Calculated properties

formula  system  method  shortest carbon-molybdenum distance [Å]  Bader charge q_B of the C impurity [e]  volume of the C solute's Voronoi cell [Å³]
asymmetric Σ75 boundary between bcc Mo grains with (3 -4 0) and (2 -11 10) boundary planes, misorientation 52.2°, with an interstitial C atom  site no. 102 of 140 in order of increasing energy from a machine-learning potential, 0.67 solutes per nm²  r²SCAN  1.98  -1.57  9.1